First-principles data

| Crystal | Case | Functional | Result |
|---|---|---|---|
| isolated neutral O–Cr diatomic system | energetically most favorable electronic state identified | scalar-relativistic r²SCAN | energy of the next electron configuration found above the lowest (0.125 Å apart) 0.34 eV; energy of the next electron configuration found above the lowest (0.15 Å apart) 0.32 eV; energy of the next electron configuration found above the lowest (0.2 Å apart) 0.19 eV; energy of the next electron configuration found above the lowest (0.25 Å apart) 0.71 eV; energy of the next electron configuration found above the lowest (0.3 Å apart) 0.86 eV; energy of the next electron configuration found above the lowest (0.35 Å apart) 0.73 eV |
| isolated neutral Zr–Xe diatomic system | energetically most favorable electronic state identified | scalar-relativistic r²SCAN | energy of the next electron configuration found above the lowest (2.2 Å apart) 0.12 eV; energy of the next electron configuration found above the lowest (2.4 Å apart) 0.28 eV; energy of the next electron configuration found above the lowest (2.6 Å apart) 0.29 eV; energy of the next electron configuration found above the lowest (2.8 Å apart) 0.26 eV; energy of the next electron configuration found above the lowest (3 Å apart) 0.21 eV; energy of the next electron configuration found above the lowest (3.25 Å apart) 0.15 eV |
| isolated neutral K–Ru diatomic system | energetically most favorable electronic state identified | scalar-relativistic r²SCAN | energy of the next electron configuration found above the lowest (1.4 Å apart) 0.30 eV; energy of the next electron configuration found above the lowest (1.5 Å apart) 0.67 eV; energy of the next electron configuration found above the lowest (1.6 Å apart) 0.88 eV; energy of the next electron configuration found above the lowest (1.8 Å apart) 1 eV; energy of the next electron configuration found above the lowest (2 Å apart) 0.20 eV; energy of the next electron configuration found above the lowest (2.2 Å apart) 0.11 eV |
| isolated neutral Y–In diatomic system | energetically most favorable electronic state identified | scalar-relativistic r²SCAN | energy of the next electron configuration found above the lowest (1.5 Å apart) 0.08 eV; energy of the next electron configuration found above the lowest (1.6 Å apart) 0.11 eV; energy of the next electron configuration found above the lowest (1.8 Å apart) 0.04 eV; energy of the next electron configuration found above the lowest (2 Å apart) 0.33 eV; energy of the next electron configuration found above the lowest (2.2 Å apart) 0.10 eV; energy of the next electron configuration found above the lowest (2.4 Å apart) 0.17 eV |